First-principles data

Formula  Case  Method  Remark  Result
B at the coincidence interface of Cu(111) with two sheets of graphene  one solute atom per 0.66 nm², matched at 12:13 surface cells, rotated by 16.1°, graphene strained by -1.5% and -1.5%  RPBE+D4  not checked against measurements; an idealized interface, with no sites tried inside the graphene  segregation energy at the most stable site, relative to an interstitial site in bulk Cu (negative = favorable segregation) -0.52 eV
a-InGaZnO4 functionalized with OH at 6.9 groups/nm²  Cl atom (bonded to Zn; accepting 2 H bonds from O) of intact adsorbed ZnCl2, areal coverage of 0.86 per square nanometer  PBEsol ΔSCF on r2SCAN+rVV10 geometries  its lab check passed, but had no case like this; one small patch, and a learned potential made the glass; the surface is metastable, as it has a lower form; a bond of the surface opens  chlorine 2p3/2 ionisation energy referred to the adsorbate-free surface's vacuum level after calibration against a single measured line 203.66 eV
gas-phase dissociation n-C4F9 → C2F5 + C2F4  parent molecule: nonafluorobutyl radical  PBE0-D3(BJ)//ωB97X-D3(BJ)  not checked against measurements  BDE(0 K) 1.48 eV
Mg and Zr co-doped wurtzite GaN (8.33% and 8.33% of cation sites, respectively)  (0001) film, 0% biaxial strain, one Ga40Mg4Zr4N48 SQS  r2SCAN+rVV10  -  average effective coordination number of Ga 4.0; average bond distance of Ga to its bonded neighbors 1.950 Å; average effective coordination number of Mg 4.0; average bond distance of Mg to its bonded neighbors 2.059 Å; average effective coordination number of Zr 4.0; average bond distance of Zr to its bonded neighbors 2.060 Å
gas-phase reaction AlH2(iPr-amd) → AlH2(CH3) + CH3CH(CH3)NC(CH3)NCHCH3  iPr-amd: N,N'-diisopropylacetamidinate  PBE0-D3(BJ)  the same calculation in ωB97M-V missed its lab check  molar enthalpy of reaction at 298 K 281.7 kJ/mol; reaction entropy ΔS at T = 298 K and p = 1 bar 210 J/(mol K)
biaxially strained H-covered Ge(001)-(2×1), ε = −1.5%  reaction H* + H* → H2(g) (recombinative desorption; both atoms leave one Ge atom) with both atoms from the first of two neighbouring top atoms that aren't dimerised (GeH-H and GeH-H), surface supercell of 2.48 nm²  transition-state theory on r2SCAN+rVV10  this method missed its lab check on barriers  log₁₀ of the first-order rate constant for barrier crossing at 300 °C, in s⁻¹ -0.3; log₁₀ of the first-order rate constant for barrier crossing at 400 °C, in s⁻¹ 1.8; log₁₀ of the first-order rate constant for barrier crossing at 500 °C, in s⁻¹ 3.3
amorphous oxide with a metal composition of In:Ga:Zn = 3:1:1  Ga atom (bonded to 4 O; 3.24 Å from the defect) at interstitial H (charge +1; as a hydroxyl; nearest metals In at 2.6 Å, In at 2.6 Å, In at 3.0 Å, Ga at 3.2 Å and In at 3.8 Å)  r²SCAN  such values missed their lab check; a learned potential made the glass  ⁷¹Ga quadrupole coupling constant (C_Q) 11.8 MHz; EFG asymmetry parameter η 0.84
Ti(OiPr)4 adsorbed on hydroxylated monoclinic ZrO2(-111), with 4.5 bridging OH per nm²  coverage 0.56 per nm², intact  r2SCAN+rVV10  a bond of the surface opens  Q_Bader(adsorbate), net -0.04 e; adsorbate-induced shift of the vacuum level -0.49 eV
pair of neutral Na and Cd atoms in vacuum  minimum-energy electronic state among those found  scalar-relativistic r2SCAN  -  highest occupied molecular orbital energy at a separation of 3 Å -3.03 eV
clean Ru(0001) surface  (diisopropylamino)silane adsorbed on a full inhibitor layer of aniline (bound by aniline → C6H6N* + ½ H2; 1.9 per nm²), supercell area of 1.57 nm²  rev-vdW-DF2//r2SCAN+rVV10  not checked against measurements  molecular adsorption energy (negative if bound) -2.81 eV
otherwise H-covered Si(110)  reaction GeH3* → GeH* + H2(g) (elimination from an adsorbed fragment; the group's H leaves with one of its own H atoms) at two bonded surface atoms (Si-GeH3 and Si-H), 1.25 nm² cell  RPBE//r2SCAN+rVV10  not checked against measurements; the surface rearranged as it relaxed  reaction energy to the separated products 1.03 eV; reaction energy with products still adsorbed 1.06 eV; desorption energy E_des (gaseous product) -0.03 eV
amorphous oxide with a metal composition of In:Ga:Zn = 3:2:1  In atom (neighbours O at 2.07, 2.13, 2.26 and 2.29 Å; nearest metal Zn at 2.93 Å; 1.61 Å from the defect) with the most spin in its sphere at an O vacancy (charge +1; the missing O was bonded to 3 In and 1 Ga; nearest metals In at 1.6 Å, Ga at 2.0 Å, In at 2.5 Å, In at 2.7 Å and Zn at 3.3 Å)  LAK on r2SCAN geometries  not checked against measurements; a learned potential made the glass; it may ionize in a larger cell; the isotropic part lacks core polarization; this form is never the stable one in HSE06  ¹¹⁵In isotropic hyperfine coupling constant 3031 MHz; smallest-magnitude principal value of the ¹¹⁵In hyperfine tensor 3000 MHz; intermediate-magnitude principal value of the ¹¹⁵In hyperfine tensor 3003 MHz; ¹¹⁵In hyperfine coupling tensor principal component (largest in magnitude) 3090 MHz